Computed values

CsPbI2Br (No. 47), relaxed from P21/m / PET-OMat-S+D3(BJ) (machine-learned potential) / energy per atom referenced to the Pmmm structure 0.00 meV per atom